First-principles data

Q: What does r²SCAN give for Mg₃NbAu₄ in P4/mmm, tetragonal ((001)-plane biaxial strain: -1%)?
A: The strain normal to the (001) plane is 1.377 %.

Task: estimate the r²SCAN result for ZrMn₂Zn₃ in P4/mmm, tetragonal ((001)-plane biaxial strain: -2%).
Answer: strain normal to the (001) plane 2.933 %

Q: What does r²SCAN give for Ba₂Ga₃Al₄Ge in P-4m2, tetragonal ((001)-plane biaxial strain: +1.5%)?
A: The strain normal to the (001) plane is -0.948 %.

Task: estimate the PBEsol result for PuIn₃ in P4/mmm, tetragonal ((001)-plane biaxial strain: +2.4%) (remark: not the ground state).
Answer: strain normal to the (001) plane -2.252 %

Task: estimate the r²SCAN result for V₅Se₄ in I4/m, tetragonal ((001)-plane biaxial strain: +1.5%).
Answer: strain normal to the (001) plane -1.019 %

Task: estimate the r²SCAN result for V₅Ru₃ in P4/mmm, tetragonal ((001)-plane biaxial strain: +1.5%).
Answer: strain normal to the (001) plane -1.145 %

Q: What does r²SCAN give for HfTiMoPd in P4mm, tetragonal ((001)-plane biaxial strain: +1.2%)?
A: The strain normal to the (001) plane is -0.891 %.

Q: What does r²SCAN give for HfAu₅Zn₄ in P4/mmm, tetragonal ((001)-plane biaxial strain: +2%)?
A: The strain normal to the (001) plane is -3.006 %.

Task: estimate the HSE06 result for NaNbWO₆ in P-42₁m, tetragonal ((001)-plane biaxial strain: -0.5%).
Answer: strain normal to the (001) plane 0.457 %

Task: estimate the r²SCAN result for YbMn₂Ge₂ in I4/mmm, tetragonal ((001)-plane biaxial strain: +0.8%) (remark: not the ground state).
Answer: strain normal to the (001) plane -0.495 %

Task: estimate the r²SCAN result for Pd₂Cu₂Sn in C2/m, monoclinic ((001)-plane biaxial strain: +3%).
Answer: strain normal to the (001) plane -4.581 %

Q: What does HSE06 give for SbGaO₂Se in P4mm, tetragonal ((001)-plane biaxial strain: -1.5%)?
A: The strain normal to the (001) plane is 1.218 %.